Calculated properties

[rev-vdW-DF2] reaction HfH(NH2)CpCl2* → Hf(NH2)CpCl2* + H* on Hf/N-terminated HfN(100): Hf–H distance in the transition state, breaking bond = 3.05 Å, magnitude of the imaginary frequency at the transition state in the rigid-slab approximation = 392 cm⁻¹, transition-state net Bader charge of the adsorbate = -1.20 e, zero-point energy contribution to the forward activation barrier = -0.07 eV